Q: What does rev-vdW-DF2 give for the (0001) surface of Al1 Ga2 Pd2 [No. 164] (10.3 Å thick layer) (remark: doubtful: it includes the strain energy of another functional's geometry)?
A: The surface energy is 1.3 J/m².

Q: What does GGA-PBEsol give for the (110) surface of Sc2ZnGa [Fm-3m] (11.7 Å film)?
A: The surface energy is 1.5 J/m².

Q: What does SOGGA give for the (1 0 1) surface of Nb5 Te4 [No. 87] (13.7 Å thick layer) (remark: doubtful: it includes the strain energy of another functional's geometry)?
A: The surface energy is 1.4 J/m².

Task: estimate the r²SCAN result for the (1 0 1) surface of Cl4 Cs2 I2 Te1 [No. 139] (6.3 Å thick layer).
Answer: surface energy 0.1 J/m²